Simulation summary

H-covered Si(110), reaction GeCl4(g) + H* → GeCl3* + HCl(g) (exchange with a surface group; the two bonds swap partners) at a surface Si atom, 1.25 nm² cell; HSE06-D3(BJ)//r2SCAN+rVV10 with a CCSD(T) cluster correction (remark: not checked against measurements); adsorption energy before reaction (negative if bound): -0.40 eV; reaction energy (from the separated reactants to the separated products): -0.08 eV; reaction energy (from the separated reactants to the adsorbed products, before desorption): -0.30 eV; desorption energy of the gaseous product: 0.22 eV
α-cristobalite SiO2(101) with 4.9 single silanols per nm², reaction O-InMe2* + NH3 → O-InMe(NH2)* + CH4 (co-reactant's ligand exchange; following O-H* + InMe3 → O-InMe2* + CH4; the grafted In is bonded to one O and one OH of the surface), 1.63 nm² cell; ωB97M-V//r2SCAN+rVV10 with a CCSD(T) cluster correction (remark: not checked against measurements); adsorption energy before reaction (negative if bound): -0.84 eV; reaction energy (from the separated reactants to the separated products): -0.59 eV; reaction energy (from the separated reactants to the adsorbed products, before desorption): -0.75 eV; desorption energy of the gaseous product: 0.17 eV